Simulation summary

a collision-limit estimate on CCSD(T)//PBE0-D3(BJ) run on the gas-phase reaction TaCl4(OiPr) → TaCl3(OiPr) + Cl (remark: not checked against measurements) finished: log10 of the upper-bound first-order rate constant (s⁻¹) in the high-pressure limit at 200 °C = -23.9, log10 of the upper-bound first-order rate constant (s⁻¹) in the high-pressure limit at 300 °C = -16.7, log10 of the upper-bound first-order rate constant (s⁻¹) in the high-pressure limit at 400 °C = -11.6
HSE06-D3(BJ)//r2SCAN+rVV10 run on methyl-functionalized amorphous SiO2 (model of SiOCH) with 2.8 Si-CH3/nm² and 1.4 OH/nm², reaction PhPO3H2 → C6H6O3P* + H* (by O-H scission, opening one of the surface's Si-O bonds; PhPO3H2 = phenylphosphonic acid), 1.45 nm² cell (remark: not checked against measurements; one patch of a glass that a learned potential made; the slab may have a lower form) finished: ΔE_rxn (separated reactants → adsorbed products) = -0.70 eV
HSE06-D3(BJ)//r2SCAN+rVV10 run on amorphous HfO2 surface bearing 6.7 OH groups per nm², reaction HfCpCl3 → Hf(C5H5)Cl2* + Cl* (HfCpCl3 = trichloro(cyclopentadienyl)hafnium), 1.19 nm² cell (remark: r2SCAN+rVV10 missed its lab check on barriers; one patch of a glass that a learned potential made) finished: surface reaction barrier starting from the adsorbed state = 0.68 eV, TS energy relative to separated reactants = -1.87 eV
ωB97X-D3(BJ) run on the transition state of the gas-phase ligand exchange TaBr5 + SiH3N(CH3)2 → Ta(N(CH3)2)Br4 + SiH3Br, singlet path finished: Si-Br distance (forming bond) = 2.36 Å, Mayer bond index for the forming Si-Br bond = 0.80
r2SCAN with half a core hole run on amorphous 4:2:3 indium-gallium-zinc oxide, O atom (of a hydroxyl; neighbours Zn at 1.97 Å (which has 4 O), In at 2.15 Å (5 O), Zn at 2.24 Å (4 O); H at 1.005 Å; 1.0 Å from the defect) at interstitial H (charge +1; as a hydroxyl; nearest metals Zn at 2.4 Å, In at 2.5 Å, Zn at 2.6 Å, In at 2.7 Å and Ga at 3.0 Å), 1 eV broadening, energy scale calibrated to ZnO's measured peak (remark: such values missed their lab check; a learned potential made the glass) finished: oxygen K-edge photoabsorption onset (defined by σ reaching 0.25 Mb) = 533.02 eV, centre of gravity of the oxygen K-edge X-ray absorption spectrum over 528–548 eV = 540.10 eV, O K-edge XAS peak position (1st of 2 peaks) = 536.0 eV, O K-edge absorption peak energy (2nd of 2 peaks) = 540.3 eV
rev-vdW-DF2//r2SCAN+rVV10 run on bare TiN(100), reaction [C2H5O]* + Hf(NMe2)4 → NMe2* + [C2H5O]Hf(NMe2)3 (Hf(NMe2)4 = tetrakis(dimethylamido)hafnium) at a full inhibitor layer of ethanol (bound by EtOH → C2H5O* + ½ H2; 6.7 per nm²), less one molecule per cell,, 1.78 nm² cell (remark: not checked against measurements) finished: TS energy relative to separated reactants = 2.20 eV, surface reaction barrier starting from the adsorbed state = 2.78 eV
r2SCAN with semicore states run on amorphous Ga2O3, O atom (bonded to 3 Ga at 1.84 to 2.02 Å), defect-free, quenched sample 3 (remark: such values missed their lab check; a learned potential made the glass) finished: ¹⁷O quadrupole coupling constant (C_Q) = 4.87 MHz
r2SCAN run on Pd2Si (space group P-62m), Si self-interstitial (remark: not checked against measurements; the vibrations may not be converged with the k-points; a lower path may exist; the crystal distorts easily, so it may depend on the cell; may be far off, as the crystal is nearly unstable; an unusually large prefactor, for which the harmonic approximation is untested) finished: Vineyard prefactor of the jump rate, basal-plane hop = 84000 THz
LDA run on wurtzite AlN with Dy on 33.3% of the cation sites, stress-free, one quasi-random Al32Dy16N48 cell (remark: not checked against measurements) finished: unit-cell parameter a = 3.319 Å, lattice constant c = 5.133 Å
r2SCAN + Boltzmann transport run on flat, adsorbate-free fcc Ir(100) surface, primitive surface cell (remark: this method missed its lab check) finished: diffusivity of surface scattering, 1 - p (0 if perfectly specular) = 0.277, resistivity size-effect coefficient per surface, Δρ × t, thick-film limit = 2.05 μΩ cm nm, diffuse scattering fraction 1 - p before relaxation (0 for specular scattering) = 0.284, dρ/d(1/t) per surface in the thick-film limit for specularity parameter p = 0 = 7.41 μΩ cm nm
DD-r2SCAN run on sinoite (N2OSi2), Si vacancy, net spin 0 μB at charge -2 and 1 μB at charge -3, in a metastable form at charge -3 (remark: a lower electronic state was found; one vibration describes it poorly; such values missed their lab check) finished: Huang–Rhys factor in charge state -2, starting from the geometry of charge state -3 = 36, accepting-mode phonon energy ħΩ for charge state -2, along the -2/-3 configuration coordinate = 77 meV, Huang–Rhys factor in charge state -3, starting from the geometry of charge state -2 = 110, accepting-mode phonon energy ħΩ for charge state -3, along the -2/-3 configuration coordinate = 32 meV
ωB97X-D3(BJ) run on gaseous SiCl(OMe), name: chloro(methoxo)silicon finished: silicon–chlorine distance = 2.111 Å, silicon–oxygen distance = 1.624 Å, Cl-Si-O bond angle = 103 deg
r2SCAN-D4//ωB97X-D3(BJ) run on gas-phase ion-pair formation e⁻ + Fe(CO)3(NCMe) → Fe(CO)2(NCMe)⁻ + CO⁺ + e⁻, NCMe: acetonitrile (remark: not checked against measurements) finished: thermochemical onset at 0 K = 14.43 eV
PBEsol ΔSCF on r2SCAN+rVV10 geometries run on bare Ge(100), with buckled dimers (p(2×2)), C atom (in C2H6N; bonded to 3 H and N; one of 2 alike) of the adsorbed product of the step Hf(NMe2)4 → Hf(NMe2)3* + NMe2*, coverage 0.78 per nm² (remark: its lab check passed, but had no case like this; the product may have lower forms) finished: C 1s core ionization energy (relative to the vacuum level of the surface with no adsorbate, calibrated using one experimental peak) = 289.94 eV
r2SCAN ΔSCF on r2SCAN+rVV10 geometries run on pristine copper (111) substrate, surface Cu atom (bonded to 9 Cu, and to N of the adsorbate; 0.1 Å above the adsorbate-free surface's top heavy atom) beside reacted N2O (split into N2 (on Cu) and O (on Cu)), coverage 1.14 per nm² (remark: other products may be lower) finished: Cu 2p3/2 core-level binding energy relative to EF (calibrated against one experimental peak) = 932.84 eV, Cu 2p3/2 chemical shift referenced to the substrate's own Cu 2p3/2 line = 0.04 eV, initial-state component of the Cu 2p3/2 binding energy shift with respect to the substrate line = 0.05 eV, Cu 2p3/2 XPS shift due to final-state effects, measured from the substrate's own peak = -0.01 eV
PBEsol + Landauer transport run on chlorine at the symmetric [1-10] tilt boundary Σ3 (112) of fcc rhodium, substituting for Rh, 5.65 solute atoms per nm² (remark: the same calculation in r2SCAN missed its lab check on pure metals' clean boundaries; may not be converged) finished: segregation-induced change in GB specific resistance = 0.207 fΩ m², areal resistance = 0.593 fΩ m², 1 − T̄ (T̄ = mean electron transmission probability) = 57.7 %, Landauer conductance per unit area = 0.9725 ×10¹⁵ S/m²